Simulation summary

Calculations on chalcopyrite TlCuS$_2$ with GGA-PBE yield a magnetization M of 0.00 Bohr magnetons per atom.

Calculations on intermetallic MgNiSn (space group Pnma) with r2SCAN meta-GGA yield a formation energy of -0.21 eV per atom.

With r2SCAN meta-GGA, we obtain for LiV$_2$CrH$_6$ (lithium vanadium chromium hydride) (space group C2/m) a mean atomic volume of 7.3 A^3/atom.

With r2SCAN meta-GGA, we obtain for NaMoOF$_2$ (space group Imma) a magnetization M of 0.00 Bohr magnetons per atom.